Simulation summary

When osmium-189 Mössbauer spectra of CsPaOsO₆ (Imma, No. 74) is calculated with DFT-r2SCAN, the quadrupole coupling eQV_zz at the Os site is -12.30 mm/s, the electric field gradient Vzz at Os is -17.3 ×10²¹ V/m² and the η of the EFG at Os is 0.35.
When osmium-189 Mössbauer spectra of C₆H₁₈O₆OsP₃S₆ (C2/c, No. 15) is calculated with r²SCAN+rVV10, the quadrupole coupling eQV_zz at the Os site is -21.27 mm/s, the electric field gradient Vzz at Os is -29.9 ×10²¹ V/m² and the η of the EFG at Os is 0.07.
We ran DFT-r2SCAN on the 189Os Mössbauer spectrum of RbOsO3 (P63/mmc) and found that its quadrupole coupling eQV_zz at the Os site is -8.96 mm/s, its electric field gradient Vzz at Os is -12.6 ×10²¹ V/m² and its η of the EFG at Os is 0.00.
When osmium-189 Mössbauer spectra of Rb₂Na₂OsO₆ (C2/m, No. 12) is calculated with DFT-r2SCAN, the quadrupole coupling eQV_zz at the Os site is 2.67 mm/s, the electric field gradient Vzz at Os is 3.75 ×10²¹ V/m² and the η of the EFG at Os is 0.38.
When osmium-189 Mössbauer spectra of cubic double perovskite Ba₂ScOsO₆ is calculated with DFT-r2SCAN, the quadrupole coupling eQV_zz at the Os site is -0.07 mm/s, the electric field gradient Vzz at Os is -0.102 ×10²¹ V/m² and the η of the EFG at Os is 0.00.
When osmium-189 Mössbauer spectra of filled skutterudite LaOs₄Sb₁₂ is calculated with DFT-r2SCAN, the quadrupole coupling eQV_zz at the Os site is 9.09 mm/s, the electric field gradient Vzz at Os is 12.8 ×10²¹ V/m² and the η of the EFG at Os is 0.00.
We ran DFT-r2SCAN on the 189Os Mössbauer spectrum of Rb3OsH7 (P42/mnm) and found that its quadrupole coupling eQV_zz at the Os site is -9.83 mm/s, its electric field gradient Vzz at Os is -13.8 ×10²¹ V/m² and its η of the EFG at Os is 0.48.
We ran DFT-r2SCAN on osmium-189 Mössbauer spectra of Yb₂ZnOsO₆ (C2/m, No. 12) and found that its quadrupole coupling eQV_zz at the Os site is -2.96 mm/s, its electric field gradient Vzz at Os is -4.16 ×10²¹ V/m² and its η of the EFG at Os is 0.95.